Calculated properties

formula; space group; system; functional; remark; b(⁹¹Zr) (axial hf coupling, A∥ = a + 2b) [MHz]
monoclinic ZrO2; P21/c; Si on Zr's site next to Si on Zr's site, charge +1, spin 1/2, about C1 symmetry, nucleus: Zr with 7 O at 2.04 to 2.37 Å, 2.16 Å from the atom with the most spin; DD-PBE0 on HSE06 geometries; the isotropic part lacks core polarization; -0.39
hafnium zirconium oxide (HfZrO₄); Pc; W_Hf-Y_Hf associate, polar orthorhombic phase, Hf and Zr in alternate (001) planes, charge -1, spin 1, about C1 symmetry, nucleus: Zr with 7 O at 2.04 to 2.31 Å, 3.43 Å from the atom with the most spin; PBEsol on HSE06 geometries; "hardly checked against measurements for such a metal; the isotropic part lacks core polarization"; -0.53
zircon-type ZrSiO₄; -; N_O-P_Si associate, charge -1, spin 1/2, about C1 symmetry, nucleus: Zr with 8 O at 2.20 to 2.32 Å, with the most spin; DD-PBE0 on HSE06 geometries; "hardly checked against measurements for such a metal; this charge is never the stable one; the orbital term is left out, and may be large; the isotropic part lacks core polarization"; 27.5